DFT results

With HISS, we obtain for calcium substituting for hafnium in monoclinic hafnium(IV) oxide in P2₁/c (total magnetic moment 0 μB for q = 0 and 1 μB for q = -1, metastable configuration at q = -1) (remark: one charge is never the lowest (negative U); from an extrapolated curve; such values missed their lab check) a relaxation energy (charge 0, from the geometry of charge -1) of 3.53 eV.